Simulation summary

* m-ZrO2, vanadium incorporated on the Zr sublattice, charge 0, spin 1/2, about C1 symmetry, nucleus: O with 3 Zr at 2.07 to 2.17 Å, 2.69 Å from the atom with the most spin: HSE06 atomic p spin population ρp (PAW sphere) 0.004 electrons
* 2H-MoS2, H at an interstitial site neighboring a vacant S site (H_i–Va_S), 2H structure, cell fixed at measured values, net charge -1, local symmetry C_3v: HSE06 interatomic distance d_H–Mo from the defect H, averaged over 3 adjacent Mo atoms 2.039 Å
* amorphous In-Ga-Zn oxide (In:Ga:Zn = 3:2:1), Ga atom (bonded to 4 O; 3.81 Å from the defect) at interstitial H (charge -1; as H on metal; nearest metals Zn at 1.7 Å, Zn at 1.8 Å, Ga at 3.1 Å, Zn at 3.1 Å and Ga at 3.2 Å): r2SCAN (remark: such values missed their lab check; a learned potential made the glass; usually not the lowest form at this charge; the sign means little, as η is near 1) ⁷¹Ga quadrupole coupling constant (C_Q) 10.9 MHz, η (EFG) 0.99
* SnS-type SnSiSe2 monolayer, SiSe side up and SnSe side down, paraelectric phase, on the ferroelectric lattice: PBEsol (remark: not checked against measurements; the gap closes away from the polar form, so it's sensitive to the k-mesh) relative energy (polar phase set to zero) 147.55 meV per 4-atom cell
* amorphous phase of Y2O3, one H2 molecule: PBE0-D3(BJ) on r2SCAN+rVV10 geometries (remark: not checked against measurements; a learned potential made the glass; for the intact gas, which may also react with the glass; in some cells counted from a lower form of the glass) E(host + gas) − E(host) − E(free gas) at the most stable site (median of 5 cells) -0.02 eV
* reaction Al(CH3)2(Cp)* → Al(CH3)2* + (Cp)* on Al/Cu-terminated η2-CuAl(001) (axes b < c < a): harmonic transition-state theory on r2SCAN+rVV10//rev-vdW-DF2 (remark: the same calculation in rev-vdW-DF2 missed its lab check on barriers) log10(kf/s⁻¹) at 200 °C 9.5, log10(kf/s⁻¹) at 300 °C 9.9, log10(kf/s⁻¹) at 400 °C 10.1, log10 of the site-normalized backward rate constant in s⁻¹ at unit coverages, 300 °C 7.9, log10 of the reaction probability per gas-surface collision at 300 °C 0.0
* SnS-type PbGeTe2 monolayer, GeTe side up and PbTe side down, paraelectric phase, on the ferroelectric lattice: r2SCAN+rVV10 (remark: not checked against measurements) relative energy (polar phase set to zero) 151.70 meV per 4-atom cell
* SiO2 on polar-face GaN, N atom (bonded to 4 Ga at 1.86 to 1.99 Å; 3.1 Å from the defect's centre; 1.4 Å into the GaN from the interface at the Ga face (0001) of GaN) at an N vacancy (charge +3; 3.9 Å into the GaN from the interface at the Ga face (0001) of GaN) in a stack: HSE06 ΔSCF (remark: atoms' shifts narrowly missed their lab check; one small model of the interface; an unsure alignment) N 1s CLS vs. the mean BE in the defect-free GaN interior 1.44 eV
* Ti2AlN (P63/mmc), In incorporated on the Al sublattice (InAl): r2SCAN QTAIM atomic charge q(In) -1.18 e, magnetic moment on the In atom 0 μ_B, V_rel 5.0 Å^3, nearest In–Ti separation 2.86 Å, nearest In–Al separation 3.03 Å
* bixbyite In2O3 (Ia-3), F incorporated on the O sublattice neighboring C incorporated on the O sublattice (FO–CO), charge 0, spin 1/2, about C1 symmetry, nucleus: In with 1 C at 2.11 Å and 4 O at 2.14 to 2.28 Å, 2.11 Å from the atom with the most spin: HSE06 (remark: this charge is never the stable one; the isotropic part lacks core polarization) A(¹¹⁵In) principal value (smallest in magnitude) -230 MHz, intermediate-magnitude principal value of the ¹¹⁵In hyperfine tensor -258 MHz, principal ¹¹⁵In hyperfine coupling constant of largest magnitude -261 MHz
* ordered Hf0.5Zr0.5O2 (Pc), Mg incorporated on the Hf sublattice neighboring La incorporated on the Hf sublattice (MgHf–LaHf), polar orthorhombic phase, Hf and Zr in alternate (001) planes, charge -1, atom: O with 1 O at 1.51 Å, 1 Mg at 2.00 Å, 1 Zr at 2.23 Å and 1 La at 2.94 Å, 2.0 Å from the defect: PBEsol ΔSCF on r2SCAN geometries (remark: such values missed their lab check; less sure, as charge may have moved towards the hole) ΔEB(O 1s) relative to the same site in the perfect lattice 2.06 eV, O 1s core-level shift with respect to the site-averaged pristine bulk value 1.83 eV
* Langmuir–Hinshelwood step Si2H6* + Cl* → SiH3SiH2* + HCl* on the (0001) surface of Ru precovered with 5.9 Cl per nm², slab area 1.02 × 10⁻¹⁴ cm² per cell: optB88-vdW//rev-vdW-DF2 (remark: not checked against measurements; an adsorbate has partly split; it may split as it lands) ΔEr (each adsorbed species calculated separately) 0.50 eV
* bare Ir(111), C atom (bonded to 3 C, and to Ir of the surface) of intact adsorbed (1,3-cyclohexadiene)(methylcyclopentadienyl)iridium, coverage 0.98 per nm²: r2SCAN ΔSCF on r2SCAN+rVV10 geometries (remark: not checked against measurements; partly dissociated, with a bond stretched by over 18%) core-level C 1s binding-energy shift (relative to C bonded to 3 C and Ir in gaseous Ir(MeCp)(chd), after adding the adsorbate-free surface's work function) -0.79 eV, initial-state part of the C 1s shift (relative to C bonded to 3 C and Ir in gaseous Ir(MeCp)(chd), after adding the adsorbate-free surface's work function) 1.66 eV
* V_O in a-In-Ge-O (In:Ge = 5:1): DD-PBE0 (remark: a learned potential made the glass; leaves out levels buried in the valence band; some of its traps are shallow in r2SCAN, and may ionise in a larger cell) SD over sites of the filled KS defect level, q = 0 0.50 eV
* 4H-SiC (P63mc), K on Si's site, 4H polytype, quasi-cubic (k) Si site, charge +1, 2 unpaired electrons: r2SCAN K–C distance to the 4 nearest C neighbors 2.34 Å, spring constant along the K–C axis for each of the 4 nearest C atoms 6.1 eV/Å²
* intermediate in the aqueous cleavage of the W-N bond of WO2(OH)-NHWO2OH (a cluster model of the oxidised surface of a nitride of W) by F⁻, 3 further explicit waters, etchant at 1 mol/L, a path on which the metal first binds the new group; at this point: with the bond whole and a new group other than water on the metal: B3LYP-D4/C-PCM length of the W–N bond to the leaving group 2.150 Å, W–F bond distance (new bond) 2.022 Å, angle subtended at the central atom by the added group and the leaving group 80 °
* alpha-quartz SiO2, vacant O site neighboring Al incorporated on the Si sublattice (VO–AlSi), total spin moment of 0 μB in the +1 charge state and 1 μB in the 0 charge state, with a metastable structure in the +1 charge state: HSE06 + one-dimensional multiphonon theory (remark: it has rearranged away from the named sites; one charge is never the lowest (negative U); the carrier changes its orbital on the way; one vibration describes it poorly; depends on where the coupling is taken; such values missed their lab check badly, and real capture can be far faster) hole capture cross section by direct multiphonon emission at 300 K for the defect in charge state 0 2.9e-17 cm², hole capture cross section by direct multiphonon emission at 150 K for the defect in charge state 0 1.6e-17 cm², hole capture cross section by direct multiphonon emission at 450 K for the defect in charge state 0 4.6e-17 cm², direct multiphonon rate coefficient for hole capture at T = 300 K into the defect with initial charge q = 0 1.7e-10 cm³/s, activation energy of the hole capture cross section near 300 K for charge state 0 0.03 eV
* aminated monoclinic HfO2(001), with 3.8 bridging NH2 and 3.8 bridging OH per nm², O atom (bonded to O, and to Hf of the surface; accepting an H bond from N) of intact adsorbed O3, coverage 0.95 per nm²: r2SCAN+rVV10 (remark: the surface is metastable, as it has a lower form; at best metastable, as a reacted form is lower; a bond of the surface opens) d(O–O) 1.41 Å, r(O_ads–Hf_surf) 2.12 Å, accepted H-bond length (H···acceptor, N donor) 2.24 Å, height relative to the topmost heavy atom of the surface before adsorption 0.6 Å
* single germanium vacancy near the boundary between SiO2 and (001) Si0.5Ge0.5 pseudomorphically strained to silicon, distance into Si0.5Ge0.5 from interface 2: 9.1 Å, first coordination shell of 2 Ge and 2 Si: TASK (remark: one site in one model; shallow levels aren't counted; a nearby site is lower; a lower state of another sort isn't counted) stable charge state q at EF = EV (Si0.5Ge0.5) 0.00 e, equilibrium charge state with EF at the conduction band edge of Si0.5Ge0.5 -2 e
* hydroxylated α-phase Al2O3(0001) at 15.3 bridging OH per nm², reaction O-H* + O-B(OH)2* → (O)2B(OH)* + H2O (condensation; following O-H* + BCl3 → O-BCl2* + HCl and then O-BCl2* + H2O → O-BCl(OH)* + HCl and then O-BCl(OH)* + H2O → O-B(OH)2* + HCl; the grafted B is bonded to one O of the surface), simulation box cross-sectional area: 1.37 nm2: rev-vdW-DF2//r2SCAN+rVV10 (remark: not checked against measurements) reaction energy to the separated products 1.10 eV, reaction energy to the infinitely separated products, at the most favorable site found 1.01 eV, ΔE_rxn to the adsorbed products, prior to product desorption 1.28 eV
* bare Ge(100) in the p(2×2) buckled-dimer reconstruction, surface Ge atom (bonded to 3 Ge, and to Mg of the adsorbate; 0.3 Å below the adsorbate-free surface's top heavy atom) beside intact adsorbed MgCp2, surface coverage 0.78 nm⁻²: r2SCAN ΔSCF on r2SCAN+rVV10 geometries (remark: its lab check passed, but had no case like this; partly dissociated, with a bond stretched by over 18%; a 3p hole stands in for the 3d one) EB(Ge 3d5/2) (adsorbate-free surface E_vac = 0, calibrated to one experimental line) 33.35 eV, ΔBE(Ge 3d5/2) vs. the substrate peak -0.45 eV, Ge 3d5/2 CLS in the initial-state approximation, relative to the substrate peak -0.50 eV, final-state (screening) contribution to the Ge 3d5/2 binding energy shift from the substrate line 0.05 eV
* interstitial Ir in organosilicate glass (SiCOH), CH3/Si = 1/3, charge q = -1, EF − E_VBM = Eg/2, mean of the per-cell minimum-energy sites: HSE06 on r2SCAN geometries (remark: not checked against measurements; the glass is a bond-switching model) solution energy with a gas-phase Ir atom as reference -1.56 eV
* wurtzite Al0.67Sc0.33N with 8.33% Ti on the cation sublattice and 8.33% C on the anion sublattice, 0 GPa, one Al28Sc16Ti4C4N44 quasirandom supercell, spatially uniform +P to −P switching through P6_3/mmc: HSE06 on r2SCAN+rVV10 geometries calculated band-gap energy (at the transition state) 1.9 eV
* rock salt AlN with In on 4.17% of the cation sites and Lu on 4.17% of the cation sites, stress-free, one quasi-random Al44In2Lu2N48 cell: HSE06 on r2SCAN+rVV10 geometries (remark: not checked against measurements) valence-band-edge shift from the wurtzite phase, referenced to the anions 0.86 eV, CBM relative to wurtzite CBM (aligned at the anions) 1.06 eV